First-principles data

- rearranged form of amorphous SiO2 with F, one impact of a neutral 25 eV F atom, incident along the normal, on a line that passes 0.56 Å from F 1.4 Å below the top and 0.92 Å from Si 2.3 Å below the top, slab at 0 K: r2SCAN molecular dynamics (remark: the slab is thin for this impact; one trajectory, not a mean; a learned potential made the glass) greatest depth of the F (below the host's highest atom, negative above it) 1.88 Å